* bilayer of GaSe-type GaInS2 (S-In-Ga-S from the bottom) on HfSe2 in AbC BaaB stacking, atomic planes listed from the bottom, A/B/C for anions, layers strained to share one in-plane unit cell: HSE06-D3(BJ) on r2SCAN+rVV10 geometries (remark: not checked against measurements) Δφ (electrostatic potential in vacuum, above minus below) 346.0 mV
* bilayer of GaSe-type GaInS2 (S-Ga-In-S from the bottom) on SnS2 in AbC CbbC stacking, atomic planes listed from the bottom, A/B/C for anions, layers strained to share one in-plane unit cell: HSE06-D3(BJ) on r2SCAN+rVV10 geometries (remark: not checked against measurements) Δφ (electrostatic potential in vacuum, above minus below) -440.9 mV
* AP-stacked heterobilayer of GaSe-structured AlSe over ZrS2 with the AbC BaaB stacking sequence, atomic planes listed from the bottom, A/B/C for anions, layers strained to share one in-plane unit cell: optB86b-vdW (remark: not checked against measurements) Δφ (electrostatic potential in vacuum, above minus below) 32.1 mV, rigid-layer shear mode frequency 13.3 1/cm, rigid-layer compressional mode frequency 33.8 1/cm